DFT results

Ga2 Ge1 Mn2 [#12] by DFT (r2SCAN) -> maximum local magnetic moment 3.08 Bohr magnetons, saturation magnetisation μ_0M_s 0.00 T, magnitude of the spin polarisation P at the Fermi energy 0.00 %, magnetic energy difference ΔE = E_other − EFM (lowest-energy other order) -34 meV per magnetic atom
Zr2Fe3Al [P63/mmc] by DFT (r2SCAN) -> maximum local magnetic moment 2.33 Bohr magnetons, saturation magnetisation μ_0M_s 0.00 T, magnitude of the spin polarisation P at the Fermi energy 0.00 %, magnetic energy difference ΔE = E_other − EFM (lowest-energy other order) -14 meV per magnetic atom
ZrWO4 [I41/amd] by r2SCAN+rVV10 -> maximum local magnetic moment 1.06 Bohr magnetons, saturation magnetisation μ_0M_s 0.00 T, magnetic energy difference ΔE = E_other − EFM (lowest-energy other order) -4 meV per magnetic atom
Cr1 N8 Ti15 [#44] by DFT (r2SCAN) -> maximum local magnetic moment 1.90 Bohr magnetons, saturation magnetisation μ_0M_s 0.00 T, magnitude of the spin polarisation P at the Fermi energy 0.00 %, magnetic energy difference ΔE = E_other − EFM (lowest-energy other order) -7 meV per magnetic atom